Task: estimate the optB86b-vdW result for BaSrMg4Ag6 (P6/mmm) (remark: doubtful: it includes the strain energy of another functional's geometry).
Answer: E_mix (ref. SrMg₂Ag₃ and BaMg₂Ag₃, both P6/mmm) -1.246 meV/atom